First-principles data

formula & symmetry & case & method & remark & substitution energy [eV] \\
\hline
BaZn2Ga6 & P4/mmm & Al substituting for Ga (10-fold site), 1 in 24 & LDA & doubtful: it includes the strain energy of another functional's geometry & -0.1 \\
RbMnO4 & Pnma & technetium incorporated on the manganese sublattice, 1 out of 4 & PBEsol & - & -0.9 \\
Hf3Pd4Bi2Sb2 & Fmm2 & Sc substituting for Hf (site 2 of 2), 1 in 9 & GAM & doubtful: it includes the strain energy of another functional's geometry & -0.8 \\
B20 PtAl & - & copper incorporated on the aluminum sublattice, 1 out of 16 & MACE-MPA-0 (machine-learned potential) & - & 1.4 \\
Mg2Pd8Zn & Cmmm & Li substituting for Mg, 1 in 6 & HSE06 & - & 1.2 \\
Ti8C5 & R-3m & rhodium incorporated on the titanium sublattice (3-fold site), 1 out of 16 & HSE06 & doubtful: it includes the strain energy of another functional's geometry & 1.1 \\
palmierite-type Ba3Nb2O8 & R-3m & Sn substituting for Nb, 1 in 4 & HSE06 & doubtful: it includes the strain energy of another functional's geometry & 8.3 \\
YSc2N3 & P-3m1 & zirconium incorporated on the scandium sublattice, 1 out of 8 & SevenNet-0 (machine-learned potential) & - & 0.1 \\
SrTeO3 & P21/c & Ga substituting for Te, 1 in 8 & MACE-MPA-0 (machine-learned potential) & - & -0.3 \\
Mg2Zn5S6Se & R3m & copper incorporated on the zinc sublattice (site 5 of 5), 1 out of 15 & r²SCAN+D3(BJ) & doubtful: it includes the strain energy of another functional's geometry & 2.1 \\
Cr6GaGe & Pm-3 & Pb substituting for Ga, 1 in 4 & r²SCAN & - & 3.1 \\
La6SbBi5 & C2/m & arsenic incorporated on the bismuth sublattice (site 1 of 3), 1 out of 15 & r²SCAN & - & -0.8 \\